Computed values

r²SCAN+rVV10 predicts that the (10-110) surface of GeSb2Se4 in R-3m, No. 166 (Se-terminated, with Sb beneath) has an outer atoms move out from slab middle (Se) of -0.09 Å.
HSE06 gives the (0 0 1) surface of AlGaZnO4 in Imma, No. 74 (terminated by half a layer of Zn, with Al2O4 beneath, from the bulk band edges) an ionization potential of 7.5 eV.